DFT results

According to DFT-LDA, vanadium diselenide (P63mc) has a density of states within about 0.4 eV of the Fermi energy of 0.707 states/eV per atom, a spin polarisation in the vicinity of the Fermi level of -8.17 % and a maximum site-projected spin moment of 0.499 Bohr magnetons. According to revTPSS, vanadium monoxide (F-43m) (remark: not the ground state) has a density of states within about 0.4 eV of the Fermi energy of 0.753 states/eV per atom, a spin polarisation in the vicinity of the Fermi level of 41.95 %, a maximum site-projected spin moment of 1.901 Bohr magnetons and a total energy with respect to the R-3m structure of 111.0 meV atom⁻¹. According to DFT (PBEsol), CuBaTeO6 (P-31c) has a density of states within about 0.4 eV of the Fermi energy of 0.483 states/eV per atom and an energy per atom referenced to the P312 atomic arrangement of -0.966 meV atom⁻¹. According to optB88-vdW, Y6N5F (C2/m) ((001) in-plane biaxial strain of +2%) has a density of states within about 0.4 eV of the Fermi energy of 0.218 states/eV per atom. According to WC, GaAlFe14 (Cmmm) has a density of states within about 0.4 eV of the Fermi energy of 0.989 states/eV per atom, a spin polarisation in the vicinity of the Fermi level of 4.20 % and a maximum site-projected spin moment of 2.210 Bohr magnetons. At the r2SCAN+D3(BJ) level, Pt5SSe4Te5 (P3m1) ((0001) in-plane biaxial strain of +1%) shows a density of states within about 0.4 eV of the Fermi energy of 0.336 states/eV per atom, a strain energy of 2.444 meV atom⁻¹ and an average in-plane stress (σxx + σyy)/2 (tensile > 0) of 1.780 GPa. According to r2SCAN meta-GGA, W2NbO6 (P42/mnm) has a density of states within about 0.4 eV of the Fermi energy of 0.423 states/eV per atom. According to r2SCAN+rVV10, W3MoSe4Te4 (Pm) (-3% biaxial strain in the (001) plane) has a density of states within about 0.4 eV of the Fermi energy of 0.262 states/eV per atom. According to r2SCAN meta-GGA, GaTi8C4 (I4/m) has a density of states within about 0.4 eV of the Fermi energy of 0.558 states/eV per atom. At the DFT (PBEsol) level, Sn2CrO6 (P42/mnm) (uniaxially strained by -2.4% along [110], zero transverse strain) shows a density of states within about 0.4 eV of the Fermi energy of 0.251 states/eV per atom, a spin polarisation in the vicinity of the Fermi level of 99.97 %, a maximum site-projected spin moment of 1.975 Bohr magnetons, a strain energy of 9.480 meV atom⁻¹ and an applied uniaxial stress (σ > 0 for tension) of -11.05 GPa. At the r2SCAN meta-GGA level, Ta5Sn3 (I4/mcm) (remark: doubtful: the average over energy may be far from the value at the Fermi level itself, and can even change the other way) shows a density of states within about 0.4 eV of the Fermi energy of 0.514 states/eV per atom. According to r2SCAN meta-GGA, InCuSbS4 (Imma) has a density of states within about 0.4 eV of the Fermi energy of 0.283 states/eV per atom, a Voigt–Reuss–Hill shear modulus of 30.30 GPa, an isotropic Young's modulus in the Voigt–Reuss–Hill (VRH) scheme of 80.19 GPa, a Hill-averaged Poisson ratio of 0.323, a longitudinal wave speed cL in a polycrystal of 4.929 km/s and a transverse sound velocity vt of the polycrystalline aggregate of 2.519 km/s. According to r2SCAN meta-GGA, AlIrTcTa (P42/mmc) has a density of states within about 0.4 eV of the Fermi energy of 0.131 states/eV per atom and an energy per atom referenced to the F-43m atomic arrangement of 64.95 meV atom⁻¹. According to DFT (PBEsol), NbTi3SiC2 (Cmcm) has a density of states within about 0.4 eV of the Fermi energy of 0.415 states/eV per atom, a Voigt–Reuss–Hill shear modulus of 121.0 GPa, an isotropic Young's modulus in the Voigt–Reuss–Hill (VRH) scheme of 303.6 GPa, a Hill-averaged Poisson ratio of 0.255, a longitudinal wave speed cL in a polycrystal of 8.234 km/s and a transverse sound velocity vt of the polycrystalline aggregate of 4.722 km/s. At the r2SCAN+SOC level, TaTi3C3 (Cmcm) ((010) in-plane biaxial strain of -0.8%) shows a density of states within about 0.4 eV of the Fermi energy of 0.338 states/eV per atom. According to N12, Zn10Au3PdMg2 (Cm) has a density of states within about 0.4 eV of the Fermi energy of 0.286 states/eV per atom. At the DFT (PBEsol) level, Ti2WCr3C6 (C2/m) (ε_[010] = -3%, uniaxial) shows a density of states within about 0.4 eV of the Fermi energy of 0.636 states/eV per atom, a spin polarisation in the vicinity of the Fermi level of 25.84 %, a maximum site-projected spin moment of 0.892 Bohr magnetons, a strain energy of 12.58 meV atom⁻¹ and an applied uniaxial stress (σ > 0 for tension) of -14.79 GPa. At the GAM level, TiW3S4Se4 (P3m1) shows a density of states within about 0.4 eV of the Fermi energy of 0.150 states/eV per atom. According to TASK, HfAlNbN3 (P3m1) has a density of states within about 0.4 eV of the Fermi energy of 0.174 states/eV per atom. According to HISS, MoTi4GeSi2 (Imm2) has a density of states within about 0.4 eV of the Fermi energy of 0.421 states/eV per atom. At the PBEsol+SOC level, chromium titanium aluminum carbide (P63/mmc) (at 5 GPa) shows a density of states within about 0.4 eV of the Fermi energy of 0.696 states/eV per atom, a maximum site-projected spin moment of 0.401 Bohr magnetons and a maximum magnitude of the site-projected orbital moment of 0.004 Bohr magnetons. According to DFT (PBEsol), CdPbTe2 (C2/m) has a density of states within about 0.4 eV of the Fermi energy of 0.182 states/eV per atom. At the optB86b-vdW level, GaAlNp (P6/mmm) ((0001) in-plane biaxial strain of +3.6%) shows a density of states within about 0.4 eV of the Fermi energy of 1.533 states/eV per atom, a spin polarisation in the vicinity of the Fermi level of 33.90 % and a maximum site-projected spin moment of 3.701 Bohr magnetons. At the DFT (PBEsol) level, AlFe4Co8Si3 (Pm-3m) (biaxially strained by +3% in the (001) plane, cell otherwise fixed) shows a density of states within about 0.4 eV of the Fermi energy of 0.989 states/eV per atom, a spin polarisation in the vicinity of the Fermi level of -61.84 %, a maximum site-projected spin moment of 2.790 Bohr magnetons, a strain energy of 26.16 meV atom⁻¹ and an average in-plane stress (σxx + σyy)/2 (tensile > 0) of 12.51 GPa.